crystal & symmetry & case & method & ratio of the best axis's peak power factor with electrons at 300 K by AMSET to the worst axis's at that doping & peak figure of merit with electrons at 300 K for an assumed lattice & electrons' deformation potential [eV] & electronic permittivity, as AMSET was given it & static permittivity, as AMSET was given it & polar phonon's effective energy [meV] \\
\hline
zinc-blende MgSe & F-43m & temperature: 300, carriers: electrons, doping: 19 & r²SCAN & 1.0 & 0.11 & 3.1 & 4.2 & 6.6 & 43 \\
orthorhombic Y2Mo3O12 & Pbcn & temperature: 300, carriers: electrons, doping: 19 & r²SCAN & 8.6 & 0.16 & 0.7 & 2.8 & 7.0 & 44 \\
Cu2CdGeSeS3 & Cm & temperature: 300, carriers: electrons, doping: 19 & r²SCAN & 1.2 & 0.19 & 5.9 & 8.9 & 11.6 & 27 \\